Calculations on rhombohedral P$_2$Se$_3$ (space group R$\bar{3}$m) with PBE+D3 yield a bulk modulus B of 38 GPa. Calculations on monoclinic Cu$_3$Al$_5$ (space group Pm) with EAM (force field) yield a volume per atom of 15 Å³/atom. With PBE+D3(BJ), we obtain for WPCl (space group P-6m2) a calculated density of 8.207 g/cc, a mean nearest-neighbour (NN) spacing of 2.502 angstrom, a cell parameter a of 3.011 angstrom, a unit-cell parameter c of 12.90 angstrom and a mean distance between the chlorine site and the 3 closest atoms of 2.522 angstrom. Calculations on rhombohedral ordered Ge$_{0.5}$Si$_{0.5}$C (space group R3m) (under 4.5 GPa) with GFN1-xTB (tight binding) yield a volume per atom of 12 Å³/atom.